Simulation summary

Calculations on the (101) face of Y2W2O9 in P2_1/c with DFT-r2SCAN yield a surface energy γ of 0.90 J/m².

Calculations on Ag3PSe4 in Pmn21 with r²SCAN+rVV10 yield a ρ of 5.86 g/cc, a decomposition energy (negative if stable) of 15 meV atom⁻¹ and an E_coh of 3.12 eV/atom.

With DFT-HSE06, we obtain for HgZn2Te3 in Cc a magnetic moment per atom of 0.00 Bohr magnetons per atom.

With r²SCAN+U+rVV10, we obtain for Ca2TiWO6 in P2_1/c a frequency of the lowest-lying optical mode of 101 1/cm.

With DFT-r2SCAN, we obtain for ordered Sr0.25Ca0.75O in Pm-3m (remark: without LO-TO splitting) an ω_max(Γ) of 406 1/cm.

Calculations on the (102) face of CaCu2Si2 in I4/mmm with DFT-PBEsol yield an E_vac − EF of 3.61 eV.

With DFT-HSE06, we obtain for TmCuO2 in R-3m a ρ of 7.49 g/cc and a decomposition energy (negative if stable) of -10 meV atom⁻¹.

With DFT-r2SCAN, we obtain for the (131) face of La6N5 in C2/m a surface energy γ of 0.64 J/m².